Relaxed structures from a DFT study of interstitial C near the interface of Al2O3 on 4H-SiC(0001)

They can include metastable forms and reference structures, such as a clean host or a free molecule. Learned potentials proposed many of the starting structures, and made any amorphous part.

A periodic cell (Al50C76H4O81Si75, charge -1, net moment 1 μB), relaxed in r2SCAN:
286
Lattice="11.0974 0 0 -0.4268 11.0892 0 0.2194 0.2714 24.2736" pbc="T T T"
C 8.175 0.786 0.112
C 10.325 3.069 0.216
C 7.314 3.735 0.208
C 4.279 4.425 0.167
C 6.484 6.646 0.215
C 0.434 8.197 0.194
C 5.581 9.617 0.169
C 0.054 0.082 0.283
C 5.173 1.506 0.306
C 3.428 7.499 0.27
C 8.672 8.904 0.257
C 2.583 10.465 0.276
C 2.209 2.323 0.367
C 1.29 5.227 0.371
C 9.459 5.97 0.416
Si 6.483 0.254 0.798
Si 8.605 2.51 0.788
Si 5.607 3.259 0.837
Si 4.74 6.177 0.76
Si 6.888 8.391 0.786
Si 0.455 1.83 0.882
Si 7.731 5.439 0.896
Si 1.7 7.007 0.861
Si 3.92 9.196 0.894
Si 0.868 9.887 0.875
Si 8.997 10.674 0.85
Si 3.49 1.061 0.973
Si 2.635 4.042 0.993
Si 10.703 4.731 1.048
Si 9.912 7.69 0.981
C 6.47 0.288 2.717
C 8.602 2.514 2.72
C 5.605 3.261 2.742
C 4.742 6.217 2.694
C 6.905 8.432 2.705
C 9.022 10.663 2.747
C 3.475 1.05 2.814
C 0.491 1.799 2.773
C 2.619 4.013 2.835
C 7.736 5.463 2.779
C 1.752 6.96 2.765
C 9.881 7.701 2.831
C 3.89 9.196 2.765
C 0.912 9.921 2.764
C 10.718 4.735 2.875
Si 1.758 0.555 3.411
Si 9.87 1.296 3.396
Si 6.895 2.02 3.362
Si 3.916 2.78 3.43
Si 8.999 4.229 3.432
Si 6.025 4.988 3.385
Si 3.054 5.747 3.4
Si 8.16 7.197 3.401
Si 5.186 7.941 3.356
Si 2.186 8.687 3.404
Si 10.298 9.436 3.413
Si 7.318 10.155 3.376
Si 4.344 10.902 3.409
Si 0.911 3.508 3.46
Si 0.059 6.474 3.455
C 1.765 0.562 5.291
C 9.875 1.297 5.295
C 6.89 2.024 5.268
C 3.911 2.768 5.31
C 0.916 3.515 5.334
C 9.016 4.243 5.316
C 6.037 4.99 5.281
C 3.064 5.727 5.278
C 0.06 6.476 5.324
C 8.159 7.207 5.287
C 5.18 7.946 5.266
C 2.188 8.687 5.29
C 10.298 9.441 5.293
C 7.316 10.159 5.276
C 4.33 10.9 5.294
Si 6.465 0.299 5.913
Si 3.474 1.04 5.931
Si 0.487 1.787 5.941
Si 8.588 2.52 5.928
Si 5.623 3.264 5.916
Si 2.632 4.006 5.935
Si 7.746 5.487 5.933
Si 4.764 6.221 5.917
Si 1.787 6.946 5.913
Si 9.863 7.716 5.927
Si 6.885 8.438 5.922
Si 3.893 9.174 5.925
Si 0.907 9.929 5.924
Si 9.018 10.66 5.932
Si 10.726 4.755 5.955
C 6.455 0.297 7.797
C 3.472 1.031 7.813
C 0.488 1.795 7.819
C 8.584 2.524 7.813
C 5.632 3.266 7.8
C 2.638 3.993 7.816
C 10.728 4.765 7.839
C 7.773 5.499 7.817
C 4.777 6.215 7.798
C 1.812 6.912 7.757
C 9.872 7.736 7.79
C 6.882 8.442 7.809
C 3.882 9.174 7.819
C 0.898 9.928 7.789
C 9.011 10.667 7.823
Si 8.147 0.797 8.448
Si 5.184 1.536 8.424
Si 2.209 2.27 8.447
Si 10.291 3.032 8.437
Si 4.349 4.492 8.431
Si 6.482 6.709 8.446
Si 3.483 7.437 8.439
Si 0.544 8.149 8.377
Si 10.732 11.15 8.448
Si 7.334 3.789 8.452
Si 1.352 5.226 8.453
Si 9.479 6.046 8.494
Si 8.591 8.936 8.467
Si 5.59 9.662 8.45
Si 2.58 10.394 8.484
C 0.808 7.958 10.08
C 11.121 0.143 10.324
C 8.111 0.803 10.35
C 5.196 1.556 10.296
C 10.256 3.064 10.31
C 4.362 4.47 10.327
C 6.508 6.7 10.324
C 3.573 7.389 10.333
C 5.548 9.659 10.346
C 2.217 2.259 10.361
C 7.34 3.812 10.366
C 1.381 5.132 10.362
C 9.484 6.084 10.396
C 8.522 8.97 10.367
C 2.594 10.44 10.394
Si 0.452 1.861 10.898
Si 8.56 2.526 10.903
Si 5.651 3.263 10.914
Si 2.666 3.96 10.938
Si 4.838 6.186 10.943
Si 1.903 6.819 10.898
Si 3.838 9.137 10.926
Si 8.994 10.69 10.918
Si 6.396 0.281 10.978
Si 3.522 1.069 10.977
Si 10.712 4.785 10.964
Si 7.798 5.549 11.044
Si 6.808 8.432 10.992
Si 9.716 7.797 11.229
C 0.217 8.608 11.217
Si 0.908 10.257 11.268
H 0.437 1.88 12.368
H 4.801 6.135 12.434
O 6.162 0.256 12.605
O 8.435 2.459 12.573
O 5.643 3.196 12.591
O 2.809 3.981 12.623
O 10.579 4.705 12.552
O 1.938 6.819 12.595
O 6.695 8.267 12.596
O 3.688 9.18 12.597
O 9.058 10.752 12.571
O 3.715 1.184 12.655
O 7.892 5.684 12.692
O 1.065 10.7 12.808
O 9.408 7.891 12.876
Al 4.053 2.89 13.541
Al 4.236 10.766 13.475
Al 7.828 7.403 13.621
Al 9.344 4.138 13.668
Al 2.179 8.401 13.686
Al 9.503 1.105 13.777
Al 6.887 2.401 13.789
Al 9.804 9.486 13.847
Al 2.566 5.381 13.901
O 10.303 2.653 14.158
O 7.907 1.066 14.612
O 7.73 3.785 14.61
O 0.432 8.855 14.573
O 2.786 10.028 14.618
Al 0.993 10.978 14.586
O 10.23 11.113 14.621
O 5.171 1.999 14.663
O 3.939 4.384 14.723
O 2.914 7.039 14.734
O 8.308 9.058 14.714
O 1.958 1.601 14.869
O 1.265 4.533 14.941
Al 0.703 2.78 15.052
O 9.732 5.246 15.069
O 5.155 10.484 15.16
O 7.541 6.8 15.306
Al 7.927 5.122 15.758
Al 6.712 11.149 15.783
Al 0.132 5.487 15.941
Al 3.832 9.602 16.086
Al 4.755 1.34 16.235
Al 8.042 8.395 16.31
Al 4.427 4.365 16.41
O 0.928 6.934 16.494
Al 2.825 7.145 16.488
Al 0.355 8.661 16.479
O 0.595 10.585 16.538
O 10.958 2.404 16.648
O 6.213 4.37 16.771
O 4.537 7.989 16.843
O 6.396 1.359 16.913
O 2.31 8.846 16.851
O 7.313 10.024 16.989
O 3.474 11.101 17.047
O 4.032 2.745 17.116
O 9.685 8.485 17.091
O 8.857 5.046 17.34
O 3.224 5.517 17.26
Al 0.217 0.859 17.405
O 0.335 4.737 17.615
Al 6.838 2.926 17.69
Al 10.034 3.57 17.754
O 7.271 7.441 17.772
Al 1.893 10.412 17.822
O 8.522 2.603 18.053
Al 5.599 7.771 18.247
O 1.793 1.064 18.31
Al 1.872 5.132 18.419
Al 8.619 6.446 18.378
Al 3.236 2.062 18.534
O 9.665 11.247 18.503
O 0.564 9.06 18.616
Al 7.081 10.326 18.739
Al 9.892 9.068 18.935
O 5.522 9.464 18.942
O 2.355 3.518 19.179
O 10.568 2.703 19.288
O 2.667 9.996 19.339
Al 9.162 1.474 19.377
O 6.157 3.449 19.359
O 9.804 7.235 19.399
O 4.57 1.183 19.479
O 5.34 6.441 19.534
O 7.348 0.831 19.58
O 8.196 9.319 19.613
O 1.69 6.417 19.668
Al 4.271 10.47 19.67
O 8.119 5.497 19.788
Al 1.765 8.421 19.822
Al 6.458 5.098 19.955
Al 0.986 2.829 20.106
Al 5.917 2.033 20.447
O 3.369 8.122 20.595
Al 9.434 6.285 20.919
O 1.518 1.355 21.014
O 10.213 9.689 20.954
Al 4.414 6.893 21.08
O 9.619 1.139 21.183
O 0.701 4.173 21.195
Al 1.51 5.809 21.422
Al 8.524 9.189 21.405
O 4.503 10.324 21.434
Al 11.16 0.251 21.477
O 1.367 9.09 21.516
O 4.43 2.55 21.605
O 3.42 5.462 21.601
O 11.025 6.847 21.715
O 8.286 7.398 21.706
O 7.209 2.341 21.793
O 6.443 5.141 21.792
O 5.732 7.88 21.848
O 9.259 4.691 22.015
Al 3.021 9.329 22.037
O 7.267 10.359 21.959
Al 2.981 1.44 22.11
Al 8.265 0.943 22.37
Al 7.665 3.954 22.519
Al -0.008 8.525 22.517
Al 5.752 9.6 22.48
Al 3.944 4.056 22.613
Al 6.888 6.785 22.564
Al 10.853 4.199 22.733
O 2.75 10.961 23.023
O 0.391 0.375 23.131
O 3.523 8.028 23.11
O 9.366 9.152 23.115
O 2.597 2.817 23.162
O 1.226 5.268 23.215
H 5.37 1.77 23.485
H 9.732 6.287 23.603

A periodic cell (Al50C76H4O81Si75), relaxed in r2SCAN:
286
Lattice="11.0974 0 0 -0.4268 11.0892 0 0.2194 0.2714 24.2736" pbc="T T T"
C 8.168 0.774 0.11
C 10.319 3.062 0.218
C 7.306 3.726 0.204
C 4.271 4.418 0.169
C 6.475 6.636 0.215
C 0.426 8.19 0.195
C 5.573 9.607 0.172
C 0.048 0.071 0.287
C 5.164 1.496 0.31
C 3.42 7.495 0.283
C 8.661 8.893 0.26
C 2.579 10.458 0.282
C 2.204 2.316 0.372
C 1.283 5.222 0.375
C 9.451 5.961 0.42
Si 6.475 0.244 0.793
Si 8.598 2.499 0.78
Si 5.599 3.251 0.832
Si 4.73 6.17 0.76
Si 6.878 8.38 0.787
Si 8.989 10.662 0.848
Si 0.449 1.82 0.879
Si 7.721 5.43 0.893
Si 1.691 7.002 0.864
Si 3.912 9.189 0.901
Si 0.863 9.877 0.878
Si 3.481 1.052 0.979
Si 2.628 4.038 0.994
Si 10.696 4.723 1.047
Si 9.904 7.682 0.98
C 6.459 0.276 2.718
C 8.591 2.502 2.717
C 5.594 3.251 2.741
C 4.726 6.207 2.705
C 6.894 8.42 2.712
C 3.463 1.039 2.825
C 0.483 1.785 2.777
C 2.609 4.009 2.843
C 7.723 5.454 2.782
C 1.74 6.953 2.776
C 9.873 7.69 2.839
C 3.879 9.186 2.779
C 0.904 9.906 2.776
C 9.015 10.649 2.751
C 10.708 4.725 2.878
Si 1.747 0.537 3.418
Si 9.86 1.284 3.388
Si 6.882 2.009 3.354
Si 3.905 2.771 3.427
Si 8.986 4.216 3.422
Si 6.009 4.978 3.38
Si 3.035 5.744 3.413
Si 8.152 7.187 3.402
Si 5.175 7.93 3.359
Si 2.175 8.675 3.416
Si 10.291 9.424 3.418
Si 7.308 10.144 3.372
Si 4.335 10.891 3.41
Si 0.902 3.495 3.453
Si 0.051 6.464 3.457
C 1.751 0.535 5.314
C 9.863 1.285 5.29
C 6.872 2.011 5.264
C 3.895 2.758 5.31
C 0.905 3.496 5.327
C 8.997 4.228 5.309
C 6.012 4.98 5.28
C 3.033 5.729 5.312
C 0.048 6.46 5.335
C 8.153 7.195 5.3
C 5.168 7.933 5.275
C 2.176 8.671 5.318
C 10.293 9.424 5.314
C 7.306 10.146 5.277
C 4.319 10.887 5.3
Si 6.454 0.287 5.909
Si 3.465 1.029 5.926
Si 0.473 1.771 5.931
Si 8.568 2.504 5.914
Si 5.606 3.253 5.91
Si 2.616 3.992 5.931
Si 10.71 4.729 5.932
Si 7.722 5.469 5.916
Si 4.744 6.213 5.921
Si 9.861 7.697 5.933
Si 6.873 8.427 5.916
Si 3.888 9.162 5.931
Si 9.007 10.652 5.922
Si 1.75 6.949 5.957
Si 0.9 9.901 5.953
C 6.443 0.281 7.795
C 3.465 1.028 7.81
C 0.477 1.778 7.81
C 8.559 2.505 7.8
C 5.611 3.257 7.798
C 2.621 3.982 7.811
C 10.71 4.733 7.809
C 7.733 5.476 7.8
C 4.746 6.208 7.809
C 9.863 7.701 7.821
C 6.872 8.428 7.807
C 3.875 9.159 7.834
C 9.007 10.655 7.813
C 1.742 6.935 7.857
C 0.897 9.898 7.866
Si 8.134 0.78 8.44
Si 5.181 1.529 8.419
Si 2.194 2.257 8.444
Si 10.264 3.006 8.406
Si 7.308 3.766 8.447
Si 4.328 4.478 8.438
Si 9.434 5.98 8.439
Si 6.457 6.698 8.445
Si 8.577 8.93 8.445
Si 1.328 5.182 8.455
Si 3.46 7.423 8.462
Si 0.459 8.169 8.49
Si 5.588 9.648 8.454
Si 2.602 10.408 8.484
Si 10.717 11.151 8.454
C 11.107 0.152 10.322
C 8.108 0.773 10.341
C 5.208 1.552 10.288
C 10.216 3.036 10.263
C 4.335 4.462 10.336
C 1.341 5.059 10.34
C 9.448 6.001 10.316
C 6.472 6.693 10.327
C 8.592 8.948 10.332
C 2.206 2.23 10.354
C 7.321 3.794 10.366
C 3.455 7.388 10.353
C 0.541 7.903 10.44
C 5.569 9.63 10.351
C 2.642 10.457 10.391
Si 0.419 1.891 10.89
Si 8.541 2.5 10.901
Si 5.635 3.259 10.932
Si 10.676 4.718 10.931
Si 4.781 6.191 10.946
Si 8.998 10.679 10.924
Si 6.401 0.265 10.98
Si 3.55 1.086 10.98
Si 2.648 3.92 10.955
Si 7.77 5.53 11.031
Si 1.816 6.697 10.993
Si 9.783 7.688 11.025
Si 6.855 8.413 10.992
Si 3.855 9.12 10.956
Si 0.952 10.49 11.298
C 0.998 8.738 11.485
H 0.356 2.005 12.344
H 4.773 6.163 12.435
O 10.549 4.67 12.512
O 6.184 0.257 12.602
O 3.748 1.17 12.639
O 8.441 2.434 12.566
O 5.632 3.184 12.6
O 2.796 3.9 12.627
O 1.935 6.529 12.635
O 6.856 8.273 12.588
O 3.766 9.154 12.61
O 9.079 10.747 12.568
O 7.965 5.71 12.66
O 9.672 7.925 12.661
O 0.987 11.029 12.789
Al 2.103 8.314 13.501
Al 4.26 10.755 13.489
Al 4.022 2.841 13.569
Al 8.012 7.395 13.582
Al 9.351 4.12 13.672
Al 9.517 1.1 13.798
Al 6.883 2.38 13.785
Al 9.93 9.52 13.79
Al 2.566 5.326 13.923
O 10.313 2.651 14.171
O 0.48 8.88 14.485
O 7.912 1.05 14.614
O 7.728 3.779 14.583
O 8.523 8.904 14.635
O 2.782 10.119 14.559
Al 1.066 11.048 14.585
O 10.265 11.129 14.623
O 5.173 1.955 14.662
O 3.938 4.352 14.727
O 2.908 7.051 14.683
O 2.031 1.673 14.885
O 1.255 4.526 14.956
O 9.728 5.264 15.032
Al 0.715 2.788 15.075
O 5.183 10.427 15.133
O 7.554 6.792 15.258
Al 7.907 5.12 15.739
Al 6.679 11.169 15.794
Al 0.115 5.493 15.936
Al 3.813 9.6 16.026
Al 4.726 1.358 16.25
Al 8.089 8.366 16.26
Al 4.422 4.371 16.418
O 0.915 6.946 16.442
Al 2.818 7.15 16.437
Al 0.374 8.678 16.413
O 0.614 10.598 16.515
O 10.975 2.396 16.657
O 6.216 4.364 16.756
O 4.521 7.984 16.82
O 2.295 8.852 16.786
O 6.38 1.355 16.915
O 7.351 10.004 16.921
O 3.48 11.089 17.02
O 4.03 2.756 17.135
O 9.717 8.493 17.067
O 3.21 5.523 17.236
O 8.86 5.036 17.309
Al 0.227 0.848 17.413
O 0.327 4.748 17.609
Al 6.84 2.924 17.69
O 7.288 7.431 17.733
Al 10.037 3.564 17.753
Al 1.906 10.396 17.81
O 8.524 2.598 18.041
Al 5.609 7.767 18.204
O 1.805 1.044 18.317
Al 1.869 5.133 18.41
Al 8.62 6.425 18.362
O 9.662 11.243 18.492
Al 3.232 2.061 18.55
O 0.582 9.075 18.621
Al 7.119 10.31 18.695
Al 9.909 9.037 18.906
O 5.554 9.458 18.907
O 2.344 3.516 19.177
O 10.566 2.7 19.29
O 2.714 9.951 19.298
Al 9.162 1.465 19.372
O 6.157 3.441 19.353
O 9.813 7.214 19.376
O 4.575 1.172 19.473
O 5.351 6.438 19.509
O 7.362 0.811 19.555
O 8.218 9.303 19.589
O 1.692 6.414 19.66
Al 4.303 10.457 19.651
O 8.127 5.479 19.773
Al 1.776 8.421 19.821
Al 6.463 5.092 19.945
Al 0.981 2.829 20.113
Al 5.915 2.026 20.443
O 3.358 8.1 20.622
Al 9.441 6.278 20.907
O 1.518 1.352 21.018
O 10.213 9.672 20.974
Al 4.424 6.874 21.054
O 9.622 1.126 21.182
O 0.702 4.174 21.199
Al 1.514 5.811 21.416
Al 8.519 9.177 21.39
O 4.505 10.311 21.422
O 1.371 9.115 21.511
Al 10.737 11.327 21.478
O 4.426 2.542 21.603
O 3.425 5.452 21.595
O 11.03 6.85 21.706
O 8.283 7.386 21.69
O 7.209 2.328 21.785
O 6.444 5.133 21.782
O 5.726 7.865 21.846
O 9.258 4.687 22.014
Al 3.026 9.32 22.04
O 7.263 10.344 21.95
Al 2.981 1.43 22.114
Al 8.264 0.927 22.36
Al 7.664 3.945 22.509
Al -0.014 8.537 22.501
Al 5.748 9.586 22.475
Al 3.94 4.048 22.61
Al 6.888 6.776 22.558
Al 10.852 4.198 22.732
O 2.763 10.954 23.034
O 0.395 0.354 23.136
O 3.52 8.035 23.131
O 9.349 9.135 23.121
O 2.598 2.806 23.17
O 1.224 5.267 23.219
H 5.354 1.758 23.49
H 9.725 6.282 23.606

A periodic cell (Al50C76H4O81Si75, charge -2), relaxed in r2SCAN:
286
Lattice="11.0974 0 0 -0.4268 11.0892 0 0.2194 0.2714 24.2736" pbc="T T T"
C 8.162 0.778 0.114
C 10.316 3.066 0.215
C 7.302 3.733 0.197
C 4.267 4.425 0.166
C 6.465 6.642 0.214
C 0.421 8.195 0.195
C 5.564 9.612 0.168
C 0.043 0.075 0.285
C 5.16 1.504 0.307
C 3.415 7.505 0.287
C 8.656 8.896 0.265
C 2.574 10.465 0.279
C 2.2 2.322 0.369
C 1.279 5.226 0.37
C 9.446 5.968 0.417
Si 6.468 0.249 0.796
Si 8.593 2.506 0.78
Si 5.596 3.259 0.832
Si 4.722 6.177 0.766
Si 6.872 8.386 0.788
Si 0.446 1.825 0.879
Si 7.716 5.439 0.893
Si 1.686 7.008 0.866
Si 3.907 9.198 0.907
Si 0.859 9.883 0.879
Si 8.986 10.667 0.852
Si 3.477 1.06 0.977
Si 2.624 4.045 0.993
Si 10.692 4.731 1.044
Si 9.9 7.688 0.985
C 6.457 0.287 2.714
C 8.59 2.514 2.71
C 5.592 3.265 2.735
C 4.721 6.22 2.704
C 6.894 8.43 2.71
C 9.015 10.658 2.749
C 3.462 1.051 2.819
C 0.482 1.796 2.771
C 2.607 4.023 2.837
C 7.72 5.468 2.778
C 1.737 6.965 2.773
C 9.873 7.7 2.839
C 3.878 9.198 2.779
C 0.904 9.916 2.773
C 10.707 4.739 2.874
Si 1.746 0.548 3.421
Si 9.859 1.295 3.389
Si 6.88 2.022 3.353
Si 3.902 2.785 3.425
Si 8.985 4.23 3.422
Si 6.006 4.993 3.383
Si 3.031 5.759 3.421
Si 8.155 7.201 3.412
Si 5.174 7.943 3.364
Si 2.175 8.686 3.424
Si 10.292 9.433 3.427
Si 7.308 10.156 3.375
Si 4.334 10.904 3.414
Si 0.9 3.507 3.454
Si 0.051 6.478 3.467
C 1.754 0.549 5.305
C 9.863 1.299 5.282
C 6.871 2.031 5.252
C 3.894 2.78 5.298
C 0.904 3.512 5.32
C 8.996 4.247 5.3
C 6.009 5.003 5.276
C 3.029 5.751 5.314
C 0.053 6.479 5.34
C 8.162 7.215 5.305
C 5.172 7.95 5.27
C 2.181 8.688 5.318
C 10.298 9.437 5.315
C 7.308 10.162 5.271
C 4.321 10.905 5.295
Si 6.457 0.308 5.908
Si 3.466 1.052 5.925
Si 0.476 1.785 5.931
Si 8.569 2.522 5.909
Si 5.603 3.274 5.909
Si 2.614 4.014 5.934
Si 10.71 4.748 5.936
Si 7.72 5.49 5.92
Si 4.739 6.236 5.933
Si 6.878 8.444 5.925
Si 3.894 9.179 5.94
Si 9.011 10.663 5.928
Si 1.75 6.975 5.988
Si 9.874 7.715 5.97
Si 0.905 9.915 5.97
C 6.453 0.311 7.781
C 3.471 1.061 7.79
C 0.48 1.793 7.795
C 8.563 2.526 7.779
C 5.606 3.284 7.783
C 2.616 4.01 7.803
C 10.708 4.753 7.797
C 7.726 5.498 7.789
C 4.737 6.24 7.815
C 6.877 8.448 7.803
C 3.893 9.184 7.828
C 9.014 10.665 7.805
C 1.743 6.971 7.883
C 9.886 7.721 7.858
C 0.914 9.92 7.857
Si 8.151 0.799 8.431
Si 5.184 1.555 8.416
Si 2.194 2.284 8.442
Si 10.272 3.021 8.396
Si 7.306 3.784 8.435
Si 4.323 4.507 8.44
Si 1.321 5.214 8.457
Si 9.427 5.988 8.454
Si 6.45 6.722 8.452
Si 3.456 7.465 8.5
Si 8.582 8.938 8.467
Si 5.606 9.683 8.461
Si 2.623 10.439 8.477
Si 10.73 11.16 8.459
Si 0.485 8.221 8.614
C 10.239 3.023 10.232
C 8.149 0.793 10.316
C 5.208 1.582 10.275
C 2.202 2.273 10.338
C 7.308 3.791 10.33
C 4.324 4.498 10.331
C 1.316 5.118 10.329
C 9.389 5.953 10.312
C 6.444 6.718 10.323
C 8.577 8.935 10.34
C 5.605 9.692 10.342
C 2.674 10.494 10.33
C 10.721 11.196 10.311
C 3.43 7.462 10.409
C 0.422 7.984 10.574
Si 0.436 1.845 10.896
Si 8.564 2.521 10.867
Si 5.633 3.282 10.917
Si 2.629 3.963 10.94
Si 10.65 4.707 10.924
Si 9.032 10.658 10.912
Si 6.448 0.335 10.969
Si 3.53 1.103 10.969
Si 7.725 5.514 11.022
Si 4.753 6.233 10.96
Si 1.742 6.792 10.991
Si 9.775 7.634 11.014
Si 6.849 8.442 10.998
Si 3.886 9.226 10.993
Si 1.047 10.378 11.274
C 0.723 8.821 11.968
H 0.247 2.074 12.318
H 4.75 6.172 12.447
O 1.685 0.323 12.49
O 8.474 2.49 12.532
O 10.505 4.604 12.509
O 9.041 10.692 12.547
O 6.348 0.501 12.625
O 3.884 1.281 12.602
O 5.68 3.245 12.585
O 2.816 3.911 12.616
O 1.797 6.388 12.617
O 6.807 8.282 12.595
O 4.029 9.429 12.586
O 7.821 5.65 12.651
O 9.517 7.69 12.65
Al 4.108 2.893 13.535
Al 7.956 7.345 13.545
Al 4.353 10.923 13.486
Al 1.575 7.941 13.552
Al 10.107 9.26 13.605
Al 6.947 2.241 13.672
Al 9.347 3.954 13.659
Al 9.662 0.897 13.814
Al 2.543 5.253 13.917
Al 1.708 0.222 14.23
O 10.348 2.51 14.183
O 10.599 10.952 14.362
O 8.052 0.964 14.631
O 5.209 1.917 14.63
O 7.743 3.666 14.606
O 8.605 8.889 14.607
O 2.813 10.401 14.568
O 3.961 4.351 14.722
O 2.753 6.966 14.679
O 0.304 8.441 14.708
O 2.086 1.821 14.867
O 1.241 4.522 14.996
O 9.753 5.132 15.045
Al 0.693 2.802 15.126
O 7.584 6.747 15.243
O 5.213 10.469 15.162
Al 7.945 5.06 15.699
Al 6.742 11.15 15.802
Al 3.763 9.653 15.949
Al 0.107 5.485 15.983
Al 4.767 1.31 16.217
Al 8.118 8.334 16.205
Al 4.439 4.354 16.409
Al 2.814 7.145 16.432
Al 0.332 8.617 16.528
O 10.932 2.331 16.678
O 0.968 6.855 16.691
O 2.277 8.874 16.71
O 0.456 10.508 16.669
O 6.223 4.355 16.759
O 4.493 7.981 16.772
O 6.415 1.339 16.911
O 7.392 9.978 16.931
O 4.067 2.724 17.107
O 3.493 11.088 17.062
O 3.251 5.506 17.236
O 9.665 8.351 17.152
O 8.866 5.024 17.312
Al 0.189 0.805 17.485
O 0.318 4.662 17.627
Al 6.83 2.917 17.674
O 7.255 7.406 17.706
Al 10.014 3.532 17.765
Al 1.886 10.391 17.771
O 8.5 2.594 18.091
Al 5.589 7.758 18.151
O 1.8 1.048 18.325
Al 8.619 6.442 18.335
Al 1.858 5.16 18.363
Al 3.239 2.055 18.512
O 9.606 11.225 18.564
O 0.556 8.966 18.652
Al 7.127 10.278 18.698
O 5.541 9.441 18.883
Al 9.892 8.973 18.957
O 2.357 3.518 19.151
O 10.556 2.669 19.31
O 2.685 9.916 19.27
Al 9.13 1.46 19.411
O 6.141 3.423 19.35
O 9.802 7.171 19.42
O 4.555 1.161 19.477
O 5.33 6.427 19.487
O 7.338 0.779 19.583
O 8.19 9.251 19.621
Al 4.277 10.443 19.606
O 1.697 6.391 19.672
O 8.103 5.481 19.759
Al 1.768 8.387 19.824
Al 6.446 5.082 19.918
Al 0.997 2.82 20.081
Al 5.906 2.002 20.431
O 3.346 8.088 20.631
Al 9.417 6.247 20.916
O 1.509 1.345 21.017
Al 4.422 6.86 21.024
O 10.197 9.657 20.982
O 9.603 1.118 21.213
O 0.709 4.15 21.197
Al 1.511 5.79 21.408
Al 8.504 9.156 21.413
O 4.492 10.298 21.392
O 1.362 9.106 21.515
Al 10.724 11.322 21.477
O 4.424 2.534 21.605
O 3.428 5.447 21.597
O 11.023 6.83 21.72
O 8.279 7.362 21.724
O 7.195 2.316 21.788
O 6.43 5.12 21.771
O 5.716 7.85 21.834
O 9.253 4.661 22.005
Al 3.018 9.32 22.03
O 7.249 10.327 21.968
Al 2.975 1.429 22.104
Al 8.243 0.914 22.374
Al 7.651 3.934 22.501
Al -0.019 8.521 22.502
Al 5.723 9.573 22.466
Al 3.943 4.044 22.607
Al 6.866 6.759 22.559
Al 10.855 4.183 22.724
O 2.768 10.957 23.028
O 0.398 0.351 23.133
O 3.529 8.06 23.139
O 9.345 9.134 23.127
O 2.598 2.805 23.166
O 1.227 5.255 23.215
H 5.351 1.765 23.488
H 9.722 6.289 23.603
